First-principles data

AlP (F-43m) at a substitutional Te doping level of 3.8×10²⁰ cm⁻³ (P-site dopant fraction x = 1.56%), periodic array of neutral dopants, at the undoped r2SCAN lattice, no spin-orbit coupling | HSE06 on r²SCAN geometries (remark: this method missed its lab check) | calculated change in the band gap (undoped host with as many electrons in jellium): -0.024 eV | optical effective mass (undoped host with as many electrons in jellium): 0.371 m_e | unscreened plasma energy (undoped host with as many electrons in jellium): 1.19 eV